Calculated properties

Compound	Symmetry	System	Theory	Remark	Result
restructured a-HfO2 with F after adsorption of 5.0 HF molecules per nm²	-	1.20 nm² surface cell	r2SCAN+rVV10	a rebuilt layer, which a real surface needn't reach; one patch of a glass that a learned potential made	mean net atomic charge (Bader) of added F with 1 Hf neighbours -0.71 e; mean F-Hf bond length for added fluorine bonded to 1 Hf 1.916 Å
a-SiO2 with 4.1 OH/nm²	-	reaction O-H* + O-Cu(hfac)* → (O)2Cu* + Hhfac (later ligand exchange; following O-H* + Cu(hfac)2 → O-Cu(hfac)* + Hhfac; the grafted Cu is bonded to one O and one OH of the surface), 1.45 nm² surface cell	ωB97M-V//r2SCAN+rVV10	r2SCAN+rVV10 missed its lab check on barriers; a higher saddle may lie on the way; a lower path may exist; may be largely strain; one patch of a glass that a learned potential made	activation energy 1.29 eV; reverse activation energy from the adsorbed products 0.38 eV; overall activation energy, largest rise from any state to a later one, with desorption included 1.84 eV
monoclinic Ga2O3	-	Zn replacing Ga next to Zr replacing Ga (Zn_Ga–Zr_Ga), charge +1, spin 1/2, on the Ga site with 4 O at a mean 1.84 Å and the Ga site with 6 O at a mean 2.00 Å, about C1 symmetry, nucleus: Zn with 4 O at 1.90 to 1.98 Å, part of the defect, 1.98 Å from the atom with the most spin	DD-PBE0 on HSE06 geometries	the isotropic part lacks core polarization	a_iso(⁶⁷Zn) -10.9 MHz; axial hyperfine parameter b(⁶⁷Zn) (where A∥ = a + 2b) -1.13 MHz
diffusion of the Si self-interstitial along the coincidence interface of Si-terminated NiSi2(111) with Ti-terminated TiN(111)	-	lattices matched 7:12 by surface cells, in-plane rotation 10.9°, TiN lattice strained to fit by -2.8% and -2.8%	DFT-r2SCAN	this method missed its lab check; an idealized interface; a path might leave an antisite behind	activation energy for migration along [-101] 1.76 eV; activation energy for migration along [1-21] 1.76 eV
4H-SiC	P63mc	Be on Si's site next to Ge on Si's site, 4H polytype, charge -1, spin 1/2, on the hexagonal site of Si and the hexagonal site of Si, about C1 symmetry, nucleus: Si with 4 C at 1.85 to 1.90 Å, 1.85 Å from the atom with the most spin, mean of 2 alike	DFT-HSE06	the isotropic part lacks core polarization	²⁹Si isotropic hyperfine coupling constant 25.0 MHz; ²⁹Si anisotropic hyperfine parameter b (with A∥ = a + 2b) 0.57 MHz
gas-phase dissociation CoCp(chd) → CoCp + chd	-	chd: 1,3-cyclohexadiene	ωB97M-V//ωB97X-D3(BJ)	not checked against measurements	BDE(0 K) 2.20 eV
uncovered (0001) surface of the hexagonal phase of La2O3	-	ordered monolayer of the alcohol C4H10O (R-OH → RO* + H*, R = butyl, H* on a surface anion), grafting density 4.99 molecules/nm², 2 per simulation cell	rev-vdW-DF2	not checked against measurements; includes a rearrangement of the surface	SAM formation energy per molecule vs the unfunctionalized surface and gas-phase precursor (negative if exothermic) -1.42 eV; reaction energy per unit area relative to the uncoated surface and gas-phase molecules (negative = favorable) -7.1 eV/nm²
one HF molecule on free-standing pristine monolayer InSe	-	at the transition state for permeation	r2SCAN+rVV10	bonds of the sheet break open; the molecule splits and forms again on the way	wavenumber of the guest's highest vibration in the harmonic approximation (sheet immobilised) 1263 1/cm; harmonic wavenumber ν̃ of the 2nd highest guest mode (rigid membrane) 890 1/cm; guest harmonic frequency ω (mode 3 in descending order, sheet held stationary) 832 1/cm; 4th highest harmonic frequency from the guest-only partial Hessian 463 1/cm; 5th highest harmonic frequency from the guest-only partial Hessian 200 1/cm; frozen-sheet imaginary wave number ν̃‡ along the reaction coordinate 109 1/cm
surface reaction AlH2* → AlH* + H* over η2-CuAl(001) (Al/Cu termination, b < c < a setting)	-	-	optB88-vdW//rev-vdW-DF2	the same calculation in rev-vdW-DF2 missed its lab check	forward activation barrier from the adsorbed reactant 0.56 eV
(0001)-oriented β-Si3N4 covered by NH2 and NH species at respective areal densities of 6.0 and 6.0 per nm²	-	etch step (*N)2(*NH)SiCl + HF(g) → (*N)2SiClF···*NH2 (HF adding across the Si-N back bond (to *NH)), 1.50 nm² surface cell	HSE06-D3(BJ)//r2SCAN+rVV10 with a CCSD(T) cluster correction	not checked against measurements	E_ads = E(surface + reactant) − E(surface) − E(reactant) -0.75 eV
F2 adsorbed on the clean Pd(111) surface	-	coverage 0.95 per nm², reacted: split into 2 × F (on Pd), 1 F-F bond opened	r2SCAN+rVV10	-	E_ads,nl (nonlocal dispersion part of the adsorption energy) -0.19 eV
a-InGaO (In:Ga = 2:1)	-	O atom (bonded to 3 In and 1 Ga; 3.78 Å from the defect) at an O vacancy holding one H (charge +1; as H on metal; the missing O was bonded to 2 In and 1 Ga; nearest metals Ga at 1.9 Å, In at 2.3 Å, In at 2.6 Å, In at 3.2 Å and In at 3.4 Å)	DFT-r2SCAN	not checked against measurements; a learned potential made the glass; without the cell's charged background, about 0.2 eV higher per unit of positive charge; with the core hole its sign may differ	O 1s binding energy shift without final-state effects, relative to the O average in the defect-free film 0.72 eV; initial-state ΔBE(O 1s) vs. the same atom without the defect 0.00 eV
NbAl3	I4/mmm	vacancy-assisted Rh migration, substitutional on the Al site, paired with V_Al	RPBE on r2SCAN geometries	not checked against measurements; activation energies built on it missed their lab check	migration energy in the (001) plane 1.65 eV; upper bound on the migration barrier for three-dimensional diffusion 1.76 eV; energy of the highest solute–vacancy exchange transition state above the lowest-energy solute–vacancy pair 1.65 eV
OsAl	Pm-3m	Ti in solid solution, chemical potentials bounded by the elemental phases or spontaneous vacancy formation, competing compounds not considered	optB86b-vdW on r2SCAN geometries	the same calculation in r2SCAN missed its lab check; this route is in doubt	activation energy for Os-vacancy-mediated diffusion at equilibrium under Os-rich conditions, referenced to the most stable site 5.40 eV; Q (V_Os mechanism, equilibrium, Al-rich, from the most stable site) 3.22 eV
amorphous InGaZnO4 with a surface OH density of 6.9 nm⁻²	-	band of the Ga-O stretch of OH bonded to Ga (one mode per cell) at the reacting site before the step O-H* + O-SiMe2(NMe2)* → (O)2SiMe2* + HNMe2 (earlier: SiMe2(NMe2)2 binds at O-H and loses NMe2 as HNMe2), cell area 1.2 nm²	DFT-PBEsol	not checked against measurements; one small patch, and a learned potential made the glass; rough, from few k-points	IR intensity per cell summed over both in-plane directions 60 km/mol
cleavage of the Si–H bond in the SiH2(GeH3)–H cluster model of SiGe by NH2O⁻ in aqueous solution	-	1 M etchant, 3 more waters treated explicitly, associative channel	r2SCAN-D4/SMD//B3LYP-D4	this method missed its lab check	maximum Gibbs energy rise from the reactants or any minimum to a later transition state at 25 °C 60.7 kJ mol⁻¹; common logarithm of the transition-state theory (TST) rate per bond per second in 1 molar etchant at 25 °C 2.2
baddeleyite (ZrO2)	-	Ga replacing Zr next to interstitial F (Ga_Zr–F_i), charge 0, on the O site with 3 Zr at 2.05 to 2.16 Å, atom: F with 2 Zr at 2.15 to 2.19 Å, 7 O at 2.40 to 2.79 Å and 1 Ga at 2.52 Å, part of the defect	PBEsol ΔSCF on r2SCAN geometries	such values missed their lab check, which had only other elements	F 1s XPS chemical shift vs. F on the O site (q = +1) -1.21 eV
corundum (Al2O3)	-	F replacing O next to an O-site vacancy (F_O–V_O), total magnetization (μB): 1 for q = 0, 0 for q = -1	DD-r2SCAN	such values missed their lab check	photoluminescence linewidth at 0 K for recombination of a valence-band hole with the defect in charge state -1 0.75 eV
H/Si0.5Ge0.5(100)-(2×1) at a coverage of one H on each dimer atom	-	etch step (*GeH)(*Si)2SiH + Cl2(g) → (*Si)2SiHCl + *GeHCl (Cl2 breaking the Si-Ge dimer bond), initial d(Si–H) = 1.49 Å, d(Si–Si) = 2.35 and 2.36 Å, d(Si–Ge) = 2.46 Å at the reacting Si, 2.46 Å bond cleaved, 1.22 nm² supercell	r2SCAN+rVV10	one random arrangement of the alloy; the molecule's second half may instead land elsewhere or escape	interatomic distance between the newly bonded Si and Cl atoms in the product 2.06 Å; interatomic distance between the newly bonded Ge and Cl atoms in the product 2.18 Å
TaSi2	P6222	O trapped at a vacancy of Si, O next to 1 Si	r2SCAN+rVV10 on rescaled r2SCAN geometries	not checked against measurements	interstitial O–vacancy binding energy without zero-point correction (positive = attractive) 1.71 eV; O–vacancy binding energy (relative to interstitial O, positive for attraction, with r2SCAN ZPE correction) 1.72 eV
reaction NbHCp2* → NbCp2* + H* on Si-terminated NbSi2(10-12)	-	-	harmonic transition-state theory on rev-vdW-DF2	this method missed its lab check on barriers; an adsorbate's ring lies on the surface, and has nearly left its metal; the surface itself rearranges; the barrier may be far too high, as the path may not begin at the reactant's lowest pose	300 °C reverse rate constant per site at unit coverages, log10(k/s⁻¹) 5.2
gaseous Cu(hfac)2⁺	-	triplet, cation of: bis(hexafluoroacetylacetonato)copper	B2GP-PLYP-D3(BJ)//ωB97X-D3(BJ)	the singlet is spin-contaminated, so the true gap is probably about twice this; a ground state's spin is unsure	relative electronic energy of the singlet (triplet = 0) 0.02 eV
O/Rh(100) adlayer system with atomic O	-	surface cell area 1.16 nm²	rev-vdW-DF2	-	work function at an adsorbate density of 0.9 nm⁻² 5.44 eV; average QTAIM (Bader) charge per adsorbate at 0.9 nm⁻² -0.81 e; work function at an adsorbate density of 2.6 nm⁻² 5.58 eV; average QTAIM (Bader) charge per adsorbate at 2.6 nm⁻² -0.81 e
B-Nb2O5	C2/c	Ce replacing Nb (Ce_Nb)	G0W0 from r2SCAN + r2SCAN relaxation energies	less sure for a partly filled d or f shell; the host's gap is unsure; a doubtful quasiparticle; not converged with the cell's size; not checked against measurements	(3+/2+) defect level above the top of the valence band 1.15 eV; (2+/1-) defect level above the top of the valence band 1.06 eV